Calculated properties

Cu8Se (space group I4/mmm), (100) surface, 11.7 Å film
functional: DFT (PBEsol)
remark: doubtful: the cells may differ in a second way, such as a distortion that only some of them made, so their differences needn't come from the stated change
vacuum work function: 4.90 eV

Mg3Y3CuGe2 (space group P-62m)
functional: PET-MAD-S 1.6 (machine-learned potential)
lowest q = 0 optical phonon frequency ν_opt (minus sign if imaginary): 123.6 cm^-1

HfZr2TiO8 (space group C2/m), F substituting for O (next to 1 Hf and 2 Zr), 1 in 24
functional: DFT (r2SCAN)
calculated electronic gap between occupied and empty levels: 0.097 eV

TaZn (space group P4/nmm)
functional: HSE03
cell volume per atom: 17.0 A^3/atom

Pd2SbSn4 (space group R-3m), Cu atom occupying a Pd lattice site, on 1 of 8 sublattice sites
functional: DFT (r2SCAN)
substitution energy: 1.14 eV

CaFeO2Br (space group C2/m)
functional: CHGNet 0.3.0 (machine-learned potential)
isotropic shear modulus μ (Hill approximation): 17.05 GPa
VRH-averaged elastic modulus E: 45.77 GPa
maximum zone-centre vibrational frequency of the computational cell: 515.9 cm^-1
Poisson's ratio (Hill): 0.343
speed of sound (longitudinal, polycrystalline): 4.300 km/s
aggregate shear-wave velocity VS: 2.104 km/s

chalcopyrite-type Sb2SnZn
functional: WC
cell volume per atom: 30.8 A^3/atom

B3IrNb (space group Cmcm), (001)-oriented surface, thickness t = 7.9 Å
functional: DFT (PBEsol)
DOS within ~0.2 eV of EF: 0.319 states/eV per atom

BaO2Y2 (space group I4/mmm), (100)-oriented surface, thickness t = 7.9 Å
functional: DFT (r2SCAN)
DOS within ~0.2 eV of EF: 0.746 states/eV per atom

In3O2Sr7 (space group P2/m), neutral Sr-site vacancy (site 4 of 4), 24-atom cell, chemical potentials of the pure elements
functional: MS0
remark: doubtful: it includes the strain energy of another functional's geometry
ΔEf: 1.12 eV

CsCl-type CoSi, Nb atom occupying a Co lattice site, 6.25% Nb doping
functional: DFT (PBEsol)
DOS within ~0.4 eV of EF: 0.617 states/eV per atom
spin polarisation near the Fermi level: -24.03 %

AuCa2Ge4Pt3 (space group P-4m2), neutral Ge-site vacancy (site 2 of 3), 30-atom cell, chemical potentials of the pure elements
functional: PET-OMAD-S (machine-learned potential)
ΔEf: 1.44 eV

Re2SSe2Te (space group P-1), sheet, 2 layers
functional: HSE06+D3
VBM depth below vacuum: 5.50 eV

B3O15P3PbSr2 (space group C2)
functional: TM
remark: doubtful: it includes the strain energy of another functional's geometry
ΔE_mix vs. P3221 PbBPO5 and P3221 SrBPO5: 0.103 meV/atom

BaAgBiS3 (space group P21/m)
functional: HSE12
calculated band gap: 2.15 eV

Mg3RhSc4 (space group P4/mmm)
functional: PET-OMat-S (machine-learned potential)
lowest q = 0 optical phonon frequency ν_opt (minus sign if imaginary): 68.42 cm^-1

NbNiSi2 (space group P4/nmm)
functional: PBEsol+DMFT
maximum dynamically screened moment of a d shell in the paramagnetic state: 0.146 μB
largest instantaneous d-shell magnetic moment: 1.719 μB
quasiparticle mass enhancement factor m*/mb: 1.304

Bi2O4Sr (space group C2/m), Ru atom occupying a Bi lattice site (site 2 of 2), on 1 of 8 sublattice sites
functional: MVS
total spin moment ms of the cell: 0.997 μB
highest spin moment of any atom: 0.820 μB

Hf3NZn3 (space group Fd-3m), B atom occupying a N lattice site, on 1 of 4 sublattice sites
functional: DFT (r2SCAN)
DOS within ~0.4 eV of EF: 0.516 states/eV per atom

BaSn2O3 (space group Cmcm)
functional: hybrid DFT (HSE06)
CBM effective mass: 0.25 m_e

BCaCuNi3 (space group P6/mmm), Au atom occupying a Cu lattice site, on 1 of 6 sublattice sites
functional: hybrid DFT (HSE06)
remark: doubtful: it includes the strain energy of another functional's geometry
substitution energy: -0.62 eV

InGa4AsSb4 (space group R3m)
functional: DFT (LDA)
remark: doubtful: it includes the strain energy of another functional's geometry
formation energy per atom: -0.12 eV/atom

Cd3SSe2 (space group Cc), (010)-oriented surface, thickness t = 19.1 Å
functional: hybrid DFT (HSE06)
mean NN distance: 2.562 Å
geometric slab thickness excluding atomic radii: 17.53 Å
smallest interatomic separation: 2.468 Å

Ga4Nb2Ti (space group I4/mmm)
functional: hybrid DFT (HSE06)
remark: doubtful: it includes the strain energy of another functional's geometry
formation energy per atom: -0.39 eV/atom